Computed values

formula  symmetry  case  functional  remark  γ_surf [J m⁻²]
In5PAs4  Imm2  (100) slab, 4.3 Å thick  DFT (r2SCAN)  -  0.49
WGeAs  C2/m  (110) slab, 12.1 Å thick  optB88-vdW  doubtful: it includes the strain energy of another functional's geometry  1.52
PdAuAg  C2  (100) slab, 9.2 Å thick  r2SCAN+SOC  doubtful: it includes the strain energy of another functional's geometry  1.15
CaMn4Ge6  I-42m  (001) surface, 8.7 Å film  DFT (r2SCAN)  doubtful  0.84
Sr2MgZn  R3m  (11-20) slab, 4.7 Å thick  DFT (r2SCAN)  -  0.50
Cs2PtHgBr6  I4/mmm  (100) slab, 15.6 Å thick  DFT (r2SCAN)  -  0.16
ScTa2Ru  Immm  (010) slab, 4.5 Å thick  PET-OMat-S (machine-learned potential)  -  1.91
La4N2O3  C2/m  (010) surface, 3.7 Å film  hybrid DFT (HSE06)  -  0.79
SrW2O6  C2/m  (010) slab, 4.4 Å thick  r2SCAN+rVV10  -  1.26
BaRh2In  R-3m  (11-20) surface, 4.6 Å film  r2SCAN+SOC  doubtful: it includes the strain energy of another functional's geometry  0.99
Ce2Ni2Sn  Immm  (010) slab, 8.6 Å thick  DFT (r2SCAN)  doubtful: it includes the strain energy of another functional's geometry  1.04
HfZr2Zn3  P4/mmm  (110) slab, 9.3 Å thick  r2SCAN+SOC  doubtful: it includes the strain energy of another functional's geometry  1.88
LaY2ScIn4  R-3m  (11-20) surface, 13.1 Å film  DFT (r2SCAN)  -  0.89
Hf2ZrRhAu2Al3  Amm2  (010) slab, 5.8 Å thick  MACE-MPA-0 (machine-learned potential)  -  1.77
Cd2Hg2ZnS5  Cm  (010) slab, 8.1 Å thick  hybrid DFT (HSE06)  -  0.30
Ca5Pd4Au  P4/mmm  (101) slab, 13.7 Å thick  PET-OMAD-S (machine-learned potential)  -  1.10